{"compound": "W5NbAl2", "space_group": "P-4m2", "method": "optB88-vdW", "average DOS within approximately ±0.2 eV of the Fermi level [states/eV per atom]": 0.310}
{"compound": "BaSrHf3Se8", "space_group": "Cm", "system": "on the lattice of BaSrHf3S8", "method": "r2SCAN", "lowest q = 0 optical phonon frequency ν_opt (minus sign if imaginary) [cm-1]": 47.00}
{"compound": "In2BiO2", "space_group": "Fmmm", "method": "SevenNet-0 (machine-learned potential)", "frequency of the highest optical mode at Γ in the computed cell [cm-1]": 422.6}
{"compound": "HfMo2TiN2", "space_group": "Pm", "method": "r²SCAN+SOC", "average DOS within approximately ±0.2 eV of the Fermi level [states/eV per atom]": 0.431}
{"compound": "InAlSb2", "space_group": "R3m", "system": "-0.8% uniaxial strain parallel to [11-20]", "method": "PBEsol", "calculated minimum direct band gap [eV]": 0.308}
{"compound": "TeSe2", "space_group": "R-3m", "method": "rev-vdW-DF2", "structural energy difference relative to the C2 form [meV/atom]": 16.84}
{"compound": "GeSi3O8", "space_group": "C2/m", "system": "on the lattice of SnSi3O8", "method": "DD-r²SCANH", "calculated minimum direct band gap [eV]": 6.199}
{"compound": "Al4P3As", "space_group": "P-4m2", "method": "LDA", "harmonic mean of the directional hole effective masses [m_e]": 0.326}
{"compound": "RbHgScF6", "space_group": "P312", "method": "HSE06", "calculated minimum direct band gap [eV]": 5.416}
{"compound": "HgZn4Se2Te3", "space_group": "R3m", "method": "r²SCAN+SOC", "calculated bandgap energy [eV]": 0.4}
{"compound": "Sr2ZnO3", "space_group": "Pnma", "system": "+2% biaxial strain in (100), no Poisson relaxation", "method": "PBEsol", "remark": "without LO-TO splitting", "ω_max(Γ) [cm-1]": 509}
{"compound": "Li2Ga2Se3Te", "space_group": "C2", "method": "SCAN0", "calculated bandgap energy [eV]": 3.8}
{"compound": "LaCuP", "space_group": "P63/mmc", "method": "sX-LDA", "remark": "doubtful: the average over energy may be far from the value at the Fermi level itself, and can even change the other way", "average DOS within approximately ±0.2 eV of the Fermi level [states/eV per atom]": 0.668}
{"compound": "Mg4CuGa", "space_group": "I422", "system": "-1.5% isotropic strain within the (100) plane", "method": "PBEsol", "average volume per atom [Å³/atom]": 19}
{"compound": "NbCu4", "space_group": "I4/m", "method": "MS1", "average DOS within approximately ±0.2 eV of the Fermi level [states/eV per atom]": 0.600}
{"compound": "NbCr2C2N", "space_group": "Amm2", "system": "in the unit cell of NbW2C2N", "method": "HSE06", "remark": "without LO-TO splitting", "ω_max(Γ) [cm-1]": 573}
{"compound": "MgCoO2", "space_group": "P4/mmm", "method": "r²SCAN+rVV10", "remark": "not the ground state; doubtful: the run may have ended in a false, metastable or unconverged electronic or spin state", "average DOS within approximately ±0.2 eV of the Fermi level [states/eV per atom]": 0.449, "mean Fermi speed [10⁵ m/s]": 1.872, "spin polarisation of the electronic states near the Fermi level [%]": -51.47, "largest local spin magnetic moment μ_spin [μ_B]": 2.561}
{"compound": "CdZn3TeSe3", "space_group": "Pm", "method": "MACE-MPA-0 (machine-learned potential)", "formation energy per atom [eV atom⁻¹]": -0.6}
{"compound": "In5GaAs2Bi4", "space_group": "C2", "method": "r2SCAN", "mass density [g cm⁻³]": 6.681, "average nearest-neighbor distance ⟨d_NN⟩ [Å]": 2.692, "unit-cell edge length a [Å]": 14.49, "lattice parameter b [Å]": 6.460, "c-axis length [Å]": 9.117, "β (conventional cell) [°]": 108.3}
{"compound": "MgIn2", "space_group": "C2/c", "method": "r2SCAN", "remark": "doubtful; without LO-TO splitting", "ω_max(Γ) [cm-1]": 183}
{"compound": "SiS2 (silicon disulfide)", "space_group": "Pna21", "system": "+1.5% biaxial strain in (001), no Poisson relaxation", "method": "HSE06", "lowest q = 0 optical phonon frequency ν_opt (minus sign if imaginary) [cm-1]": 87.31}
{"compound": "Cs2KNb3O9", "space_group": "P3m1", "method": "DD-r²SCANH", "calculated bandgap energy [eV]": 5.0}
{"compound": "LuAgO", "space_group": "P4/nmm", "method": "SevenNet-l3i5 (machine-learned potential)", "average volume per atom [Å³/atom]": 18}
{"compound": "Mg4LaZn3", "space_group": "P4/mmm", "method": "r2SCAN", "mass density [g cm⁻³]": 3.999, "average nearest-neighbor distance ⟨d_NN⟩ [Å]": 2.747, "unit-cell edge length a [Å]": 4.472, "c-axis length [Å]": 8.975, "average distance from the Zn site to its first coordination shell [Å]": 2.683}
{"compound": "Cu4HfTe4", "space_group": "I-42m", "method": "r2SCAN", "lowest q = 0 optical phonon frequency ν_opt (minus sign if imaginary) [cm-1]": 62.52}
{"compound": "La2RuGaSb", "space_group": "P4/mmm", "method": "PBEsol", "elastic stiffness constant C33 [GPa]": 190.1, "elastic stiffness constant C44 [GPa]": 21.34, "ν_H": 0.302, "longitudinal acoustic velocity (polycrystalline average) [km s⁻¹]": 3.970, "aggregate shear-wave velocity V_S [km s⁻¹]": 2.114, "θ_D^el [K]": 234.0}
{"compound": "K4H2ClBr", "space_group": "P2/m", "system": "at 2 GPa", "method": "r²SCAN+D3(BJ)", "average volume per atom [Å³/atom]": 25}
{"compound": "Al3BN4", "space_group": "R3m", "method": "HSE06", "average volume per atom [Å³/atom]": 9}
{"compound": "SnGeSi6", "space_group": "Pm", "method": "r2SCAN", "mass density [g cm⁻³]": 3.391, "average nearest-neighbor distance ⟨d_NN⟩ [Å]": 2.384, "unit-cell edge length a [Å]": 6.531, "lattice parameter b [Å]": 3.948, "c-axis length [Å]": 6.835, "β (conventional cell) [°]": 90.07}
{"compound": "KIrS2", "space_group": "R-3m", "method": "PET-OMat-S (machine-learned potential)", "formation energy per atom [eV atom⁻¹]": -0.4}
{"compound": "La4SeS3Po2", "space_group": "Cm", "method": "r2SCAN", "K_0 [GPa]": 53}
{"compound": "Rb3K3OS2", "space_group": "Fmm2", "method": "r2SCAN", "electron band mass [m_e]": 0.38}